According to r2SCAN on r2SCAN+rVV10 geometries, a surface Si atom (bonded to Si, and to 2 F and N of the adsorbate; 0.1 Å above the adsorbate-free surface's top heavy atom) beside reacted NF3 (split into N (on Si) and 3 × F (on Si)) on clean Si(100)-p(2×2) with buckled dimers (coverage 0.85 per nm²) (remark: other products may be lower) has a Bader charge of Si (ground state) of 2.24 e and a Bader charge of Si (with the core hole, counting its charge) of 2.06 e.

At the r2SCAN on r2SCAN+rVV10 geometries level, a Si atom (bonded to H and 3 C) of intact adsorbed SiHMe3 on clean NiSi(010) (Pnma setting, b the shortest axis) (coverage 0.89 per nm²) (remark: the thin slab distorts; the surface is metastable, as it has a lower form) shows a Bader charge of Si (ground state) of 2.73 e, a Bader charge of Si (with the core hole, counting its charge) of 1.64 e and an adsorbate's gain of Bader electrons with the core hole (which overstates the charge transfer) of 0.42.

At the DFT (r2SCAN) level, a F dopant on an O site (FO) in alpha-quartz silica (charge +1, atom: Si with 3 O at 1.57 to 1.58 Å and 1 F at 1.77 Å, 1.8 Å from the defect) shows a Bader charge of Si (ground state) of 3.23 e and a change in the Bader charge of Si (from the perfect crystal) of 0.00 e.

According to r2SCAN on r2SCAN+rVV10 geometries, a Si atom (in C3H9Si; bonded to 3 C, and to Ge of the surface) of the adsorbed product of the step Ge-H* + SiMe3(NMe2) → Ge-SiMe3* + HNMe2 on hydrogen-passivated Ge(100)-2×1 surface with a single H on every dimer atom (coverage 0.78 per nm²) (remark: the product may have lower forms) has a Bader charge of Si (ground state) of 2.37 e, a Bader charge of Si (with the core hole, counting its charge) of 1.24 e and an adsorbate's gain of Bader electrons with the core hole (which overstates the charge transfer) of 0.79.

According to DFT (r2SCAN), a carbon divacancy (VC–VC) in 4H-silicon carbide (4H polytype, charge 0, on the C site with 4 Si at 1.89 Å) (remark: the vacancy's electrons may be shared out unevenly) has a Bader charge of Si (one atom 1.1 Å from the defect's centre) of 1.19 e, a Bader charge of Si (mean over 2 atoms 2.4 Å from the defect's centre) of 1.81 e, a Bader charge of Si (one atom 2.5 Å from the defect's centre, the lower in value of 2 sorts there) of 2.15 e, a Bader charge of Si (one atom 2.5 Å from the defect's centre, the higher in value of 2 sorts there) of 2.21 e, a Bader charge of C (mean over 2 atoms 2.6 Å from the defect's centre) of -2.57 e and a Bader charge of C (one atom 2.7 Å from the defect's centre) of -2.71 e.

According to r2SCAN on r2SCAN+rVV10 geometries, a surface Si atom (bonded to 2 Si and Ge, and to O of the adsorbate; 1.0 Å below the adsorbate-free surface's top heavy atom) beside reacted MoO2Cl2 (split into Cl2HMoO (with H from the slab, on Ge) and O (on Si)) on dimerized (100) surface of Si₀.₅Ge₀.₅ with (2×1) periodicity and one hydrogen atom adsorbed on each dimer atom (coverage 0.82 per nm²) (remark: one random arrangement of the alloy; other products may be lower) has a Bader charge of Si (ground state) of 0.96 e and a Bader charge of Si (with the core hole, counting its charge) of -0.07 e.

At the DFT (r2SCAN) level, an interstitial Ir atom (Irᵢ) in beta-silicon nitride (space group P6₃/m) (charge -1, atom: Si with 4 N at 1.76 to 1.86 Å and 1 Ir at 2.29 Å, 2.3 Å from the defect) shows a Bader charge of Si (ground state) of 3.01 e and a change in the Bader charge of Si (from the perfect crystal) of -0.07 e.

At the DFT (r2SCAN) level, an oxygen divacancy (VO–VO) in zircon-type hafnium silicate (charge 0) (remark: the vacancy's electrons may be shared out unevenly) shows a Bader charge of Si (one atom 0.9 Å from the defect's centre) of 0.86 e, a Bader charge of Hf (one atom 1.9 Å from the defect's centre) of 2.46 e, a Bader charge of O (mean over 2 atoms 2.4 Å from the defect's centre) of -1.47 e, a Bader charge of O (mean over 2 atoms 2.5 Å from the defect's centre) of -1.49 e, a Bader charge of O (mean over 2 atoms 3.1 Å from the defect's centre) of -1.49 e and a Bader charge of Hf (mean over 2 atoms 3.3 Å from the defect's centre) of 2.59 e.

According to r2SCAN on r2SCAN+rVV10 geometries, a surface Si atom (bonded to 3 Co and 2 Si, and to Cl and Mo of the adsorbate; 0.1 Å above the adsorbate-free surface's top heavy atom) beside reacted MoCl5 (split into Cl3Mo (on Co and Si), Cl (on Co and Si) and Cl (on Si)) on uncovered (111) face of CoSi₂ with a terminal silicon–cobalt–silicon trilayer (coverage 0.91 per nm²) (remark: other products may be lower) has a Bader charge of Si (ground state) of 0.82 e and a Bader charge of Si (with the core hole, counting its charge) of -0.04 e.

According to DFT (r2SCAN), a Si dopant on a C site (SiC) in tantalum hemicarbide (Ta₂C) (space group P-3m1) has a Bader charge of Si of -0.99 e, a magnetic moment of Si of 0.0 μB, a relaxation volume of 11.4 Å³ and a shortest Si-Ta distance of 2.35 Å.

According to DFT (r2SCAN), silicon on a molybdenum site at a coherent twin boundary (CTB) on (112) in molybdenum (Mo) (space group Im-3m) has a Bader charge of Si (on the site nearest the fault plane) of -0.57 e, a distance from Si to its nearest atom (on the site nearest the fault plane) of 2.728 Å, a Bader charge of Si (far from the fault) of -0.56 e, a distance from Si to its nearest atom (far from the fault) of 2.727 Å and a relaxation volume (far from the fault) of -3.3 Å³.

At the r2SCAN on r2SCAN+rVV10 geometries level, a Si atom (bonded to 3 H and N, and to Ru of the surface) of intact adsorbed SiH3(NiPr2) on Ru(0001), with a quarter layer of O in hcp hollows (2×2) (coverage 0.99 per nm²) (remark: at best metastable, as a reacted form is lower) shows a Bader charge of Si (ground state) of 2.68 e, a Bader charge of Si (with the core hole, counting its charge) of 1.82 e and an adsorbate's gain of Bader electrons with the core hole (which overstates the charge transfer) of 0.56.

According to DFT (r2SCAN), C on N's site in Si2N2O (space group Cmc21) (charge -1, atom: Si with 1 O at 1.65 Å, 1 C at 1.73 Å and 2 N at 1.75 to 1.76 Å, 1.7 Å from the defect) has a Bader charge of Si (ground state) of 3.04 e and a change in the Bader charge of Si (from the perfect crystal) of -0.09 e.

According to r2SCAN on r2SCAN+rVV10 geometries, a Si atom (in C3H9Si; bonded to 3 C, and to O of the surface) of the adsorbed product of the step O-H* + SiMe3(NMe2) → O-SiMe3* + HNMe2 on hydroxylated (001) surface of monoclinic HfO₂ with 7.6 bridging OH groups per nm² (coverage 0.95 per nm²) (remark: the product may have lower forms) has a Bader charge of Si (ground state) of 2.91 e, a Bader charge of Si (with the core hole, counting its charge) of 2.20 e and an adsorbate's gain of Bader electrons with the core hole (which overstates the charge transfer) of 0.24.

According to r2SCAN on r2SCAN+rVV10 geometries, a Si atom (bonded to 3 H and Si) of intact adsorbed Si2H6 on clean (100) surface of TiN (coverage 0.86 per nm²) has a Bader charge of Si (ground state) of 1.82 e, a Bader charge of Si (with the core hole, counting its charge) of 0.73 e and an adsorbate's gain of Bader electrons with the core hole (which overstates the charge transfer) of 0.66.

At the DFT (r2SCAN) level, a Si dopant on a N site (SiN) in molybdenum mononitride (MoN) (space group Pnma) shows a Bader charge of Si of -0.18 e, a magnetic moment of Si of 0.0 μB, a relaxation volume of 10.9 Å³, a shortest Si-Mo distance of 2.29 Å and a shortest Si-N distance of 2.87 Å.

At the DFT (r2SCAN) level, a Si atom (bonded to 4 O at 1.61 to 1.63 Å; 3.5 Å into the amorphous SiO2 from the electrode's outer plane) in a stack of junction of amorphous HfO₂ and amorphous SiO₂ between TiN(001) slabs with its oxygen content raised by 1.7 atoms per square nanometer (remark: one small model of the interface) shows a Bader charge of Si (ground state) of 3.35 e and a gain of electrons on the atom with a core hole (in the bands within about 1 eV of the Fermi level) of 0.00.

According to r2SCAN on r2SCAN+rVV10 geometries, a Si atom (in H2ISi; bonded to 2 H and I, and to O of the surface) of reacted SiH2I2 (split into H2ISi (on O) and I (on Zn)) on bare, unpassivated amorphous InGaZnO₄ (coverage 0.86 per nm²) (remark: one small patch, and a learned potential made the glass; other products may be lower) has a Bader charge of Si (ground state) of 2.67 e, a Bader charge of Si (with the core hole, counting its charge) of 1.85 e and an adsorbate's gain of Bader electrons with the core hole (which overstates the charge transfer) of 0.29.

At the r2SCAN on r2SCAN+rVV10 geometries level, a surface Si atom (bonded to 2 Si and 2 Ti, and to N of the adsorbate; 0.2 Å above the adsorbate-free surface's top heavy atom) beside intact adsorbed N2 on clean C54 TiSi₂(001) surface (coverage 0.64 per nm²) (remark: the thin slab distorts; the surface is metastable, as it has a lower form; a bond of the surface opens) shows a Bader charge of Si (ground state) of 0.48 e and a Bader charge of Si (with the core hole, counting its charge) of -0.20 e.

According to r2SCAN on r2SCAN+rVV10 geometries, a Si atom (in H5Si2; bonded to 3 H and Si) of reacted Si2H6 (split into H5Si2 (on O) and H (on Al)) on bare α-Al2O3(0001) (coverage 0.73 per nm²) (remark: other products may be lower) has a Bader charge of Si (ground state) of 1.91 e, a Bader charge of Si (with the core hole, counting its charge) of 0.87 e and an adsorbate's gain of Bader electrons with the core hole (which overstates the charge transfer) of 0.24.